ZrTiSe$_{2}$Te$_{2}$, neutral Se vacancy (V$_{\mathrm{Se}}$) (next to 1 Ti and 2 Zr) in a sheet, 36-atom supercell, referenced to the pure elements
functional: LDA
remark: doubtful: it includes the strain energy of another functional's geometry
E$_{form}$: 2.97 eV

GeSiO$_{4}$ (space group Cmmm, No. 65), neutral O self-interstitial (O$_{\mathrm{i}}$), +2% biaxial strain in the (001) plane ({001} in the parent tetragonal cell), 24-atom supercell, referenced to the pure elements
functional: SevenNet-l3i5 (machine-learned potential)
E$_{form}$: 3.10 eV

ZnSiN$_{2}$ (space group R3m, No. 160), neutral Zn antisite on the Si site (Zn$_{\mathrm{Si}}$), -1.2% biaxial strain in the (0001) plane of the ordered structure, 28-atom supercell, referenced to the pure elements
functional: BLYP
remark: doubtful: it includes the strain energy of another functional's geometry
E$_{form}$: 1.67 eV

MoSTe (space group P$\bar{3}$m1, No. 164), neutral Te antisite on the Mo site (Te$_{\mathrm{Mo}}$), +3% biaxial strain in the (0001) plane of the ordered structure, 24-atom supercell, referenced to the pure elements
functional: PBE
remark: doubtful: it includes the strain energy of another functional's geometry
E$_{form}$: 4.15 eV

Cd$_{2}$SSe (space group R$\bar{3}$m, No. 166), neutral S vacancy (V$_{\mathrm{S}}$), 28-atom supercell, referenced to the pure elements
functional: r²SCAN
E$_{form}$: 2.65 eV

CoNiSi$_{4}$ (cobalt nickel silicide) (space group R$\bar{3}$m, No. 166), neutral Si antisite on the Co site (Si$_{\mathrm{Co}}$), 24-atom supercell, referenced to the pure elements
functional: PBEsol
E$_{form}$: 3.72 eV

LiTi$_{3}$S$_{6}$ (lithium titanium sulfide) (space group P$\bar{3}$m1, No. 164), neutral Ti vacancy (V$_{\mathrm{Ti}}$) (site 1 of 2), 30-atom supercell, referenced to the pure elements
functional: PBE+D3(BJ)
E$_{form}$: 7.72 eV

ZrSeTe (space group P$\bar{6}$m2, No. 187), neutral Te antisite on the Se site (Te$_{\mathrm{Se}}$), 24-atom supercell, referenced to the pure elements
functional: PBE
remark: doubtful: it includes the strain energy of another functional's geometry
E$_{form}$: 0.73 eV